First-principles data

r2SCAN+rVV10//rev-vdW-DF2 gives the reaction H2* → 2 H* on Si-terminated tetragonal MoSi2(112) precovered with 12.1 Si per nm² (lateral cell area: 1.24 nm²) (remark: the same calculation in rev-vdW-DF2 missed its lab check on clean surfaces' barriers; the surface itself rearranges; the layer rearranges into a lower form than its reference; it binds differently on the clean surface) a coverage-induced shift of the transition-state energy from its clean-surface value, both relative to the gas phase of -0.20 eV.
RPBE//rev-vdW-DF2 predicts that hydrogen-assisted abstraction MoO2Cl2* + H* → MoO2Cl* + HCl* on Mo(110) precovered with 10.7 H per nm² (lateral cell area: 1.12 nm²) (remark: only an estimate, as no saddle converged; the clean surface's value is doubtful) has a coverage-induced shift of the transition-state energy from its clean-surface value, both relative to the gas phase of 0.57 eV.
rev-vdW-DF2 predicts that the reaction HI* → H* + I* on Al-terminated θ-CuAl2(001) precovered with 10.9 F per nm² (1.46 nm² cell) (remark: this method missed its lab check on clean surfaces' barriers; the layer has a lower arrangement that the search missed; the surface itself rearranges; counts from the reactant's rearranged layer; the top may be too high, as its layer is in a higher form than the reactant's; the search may have missed a lower arrangement of the layer; may include a further rebuilding of the surface; only an estimate, as no saddle converged; the top lies below the separated reactants or products) has a coverage-induced shift of the transition-state energy from its clean-surface value, both relative to the gas phase of 0.22 eV.
RPBE//rev-vdW-DF2 predicts that the reaction Ru(chd)(CO)3* → Ru(cyclo[CH2CHCHCHCHCH])(CO)3* + H* on Ru(0001) precovered with 10.1 O per nm² (1.59 nm² cell, chd: 1,3-cyclohexadiene) (remark: the clean surface's cell may differ in width; it binds differently on the clean surface; the top lies below the separated reactants or products) has a coverage-induced shift of the transition-state energy from its clean-surface value, both relative to the gas phase of 1.22 eV.
r2SCAN+rVV10//rev-vdW-DF2 gives the dissociation of adsorbed (CH3)3CNH2 into adsorbed CH3C(CH2)(CH3)NH2 and H on NH-precovered Rh(111) (7.9 NH per nm²) (lateral cell area: 1.01 nm²) (remark: the same calculation in rev-vdW-DF2 missed its lab check on clean surfaces' barriers; the layer rearranges into a higher form than its reference, and a lower one may exist; the slab's lower magnetic state isn't used; it binds differently on the clean surface) a coverage-induced shift of the transition-state energy from its clean-surface value, both relative to the gas phase of 1.78 eV.
optB88-vdW//rev-vdW-DF2 predicts that the reaction Ir(acac)3* → Ir(CH3C(O)CC(CH3)O)(acac)2* + H* on Ir(111) precovered with 1.9 acac per nm² (1.61 nm² cell, acac: acetylacetonate) (remark: the same calculation in rev-vdW-DF2 missed its lab check on clean surfaces' barriers; the barrier may be too high, as the path starts above the reactants' lowest state; it binds differently on the clean surface) has a coverage-induced shift of the transition-state energy from its clean-surface value, both relative to the gas phase of 1.42 eV.
optB88-vdW//rev-vdW-DF2 gives the reaction Ni(acac)2* → Ni(acac)* + acac* on Ni/Si-terminated NiSi(111) precovered with 1.3 acac per nm² (1.54 nm² cell, acac: acetylacetonate) (remark: the same calculation in rev-vdW-DF2 missed its lab check on clean surfaces' barriers; the saddle has no imaginary mode on a rigid slab; it binds differently on the clean surface; DFT didn't follow the whole path; the clean surface's value is doubtful) a coverage-induced shift of the transition-state energy from its clean-surface value, both relative to the gas phase of 0.64 eV.
RPBE//rev-vdW-DF2 gives the CoSi2(111) surface reaction CH2CHCH2* → CH2CHCH* + H* (Si-terminated slab, 16.1 at./nm² of preadsorbed Si) (lateral cell area: 1.12 nm²) (remark: the clean surface was searched harder than the layer) a coverage-induced shift of the transition-state energy from its clean-surface value, both relative to the gas phase of 0.24 eV.
rev-vdW-DF2 predicts that the reaction Ni(iPr-amd)2* → Ni(CH3CH(CH2)NC(CH3)NCH(CH3)CH3)(iPr-amd)* + H* on Al/Ni-terminated NiAl(110) precovered with 2.4 CH3 per nm² (1.64 nm² cell, iPr-amd: N,N'-diisopropylacetamidinate) (remark: this method missed its lab check on clean surfaces' barriers; the clean surface was searched harder than the layer; it binds differently on the clean surface) has a coverage-induced shift of the transition-state energy from its clean-surface value, both relative to the gas phase of 0.77 eV.